Calculations on Ca_{Al} in AlN (aluminum nitride) (charge +1, spin 1, about Cs symmetry, nucleus: N with 4 Al at 1.86 to 1.91 Å, 2.8 Å from the atom with the most spin, mean of 2 alike) with PBEsol on HSE06 geometries yield an a_iso(¹⁴N) of 0.97 MHz, a ¹⁴N dipolar HFCC A_dip (A∥ = A_iso + 2A_dip) of 1.89 MHz, an e²Qq/h (¹⁴N) of -0.11 MHz and a spin density integrated over the atom's Voronoi cell of 0.073 electrons.

With r2SCAN on HSE06 geometries, we obtain for N on O's site next to interstitial Li in α-quartz SiO2 (space group P3221) (charge +1, spin 1/2, about C1 symmetry, nucleus: N with 2 Si at 1.72 to 1.73 Å and 1 Li at 2.00 Å, part of the defect and with the most spin) (remark: in a test radical the isotropic part was over 25% off the all-electron value) an a_iso(¹⁴N) of 49.6 MHz and a ¹⁴N dipolar HFCC A_dip (A∥ = A_iso + 2A_dip) of 39.5 MHz.

With HSE06, we obtain for Si_{B}–V_{B} in hexagonal boron nitride (at the measured lattice, charge -1, spin 1/2, about C1 symmetry, nucleus: N with 3 B at 1.43 to 1.47 Å, 2.43 Å from the atom with the most spin) an a_iso(¹⁴N) of 10.7 MHz, a ¹⁴N dipolar HFCC A_dip (A∥ = A_iso + 2A_dip) of 1.77 MHz, an e²Qq/h (¹⁴N) of 0.12 MHz, an EFG asymmetry (V_xx − V_yy)/V_zz of 0.88, a spin density integrated over the atom's Voronoi cell of 0.028 electrons and a PAW-sphere s spin population of the atom of 0.004 electrons.

Calculations on F_{O}–O_{N} in sinoite (disilicon dinitride oxide) (charge +1, spin 1/2, about C1 symmetry, nucleus: N with 3 Si at 1.70 to 1.74 Å, 3.16 Å from the atom with the most spin) with PBEsol on HSE06 geometries (remark: this charge is never the stable one) yield an a_iso(¹⁴N) of 2.36 MHz, a ¹⁴N dipolar HFCC A_dip (A∥ = A_iso + 2A_dip) of 0.42 MHz, an e²Qq/h (¹⁴N) of -2.26 MHz and a spin density integrated over the atom's Voronoi cell of 0.012 electrons.

With r2SCAN on HSE06 geometries, we obtain for Pt_{Ga} in GaN (gallium nitride) (charge +2, spin 1/2, about Cs symmetry, nucleus: N with 4 Ga at 1.92 to 1.96 Å, 4.91 Å from the atom with the most spin, mean of 2 alike) (remark: in a test radical the isotropic part was over 25% off the all-electron value) an a_iso(¹⁴N) of 4.59 MHz and a ¹⁴N dipolar HFCC A_dip (A∥ = A_iso + 2A_dip) of 1.49 MHz.

Calculations on Ge_{Si}–P_{Si} in beta-silicon nitride (charge 0, spin 1/2, about C1 symmetry, nucleus: N with 2 Si at 1.70 to 1.71 Å and 1 Ge at 1.86 Å, 1.86 Å from the atom with the most spin) with r2SCAN on HSE06 geometries (remark: this charge is never the stable one; in a test radical the isotropic part was over 25% off the all-electron value) yield an a_iso(¹⁴N) of 16.8 MHz and a ¹⁴N dipolar HFCC A_dip (A∥ = A_iso + 2A_dip) of 1.44 MHz.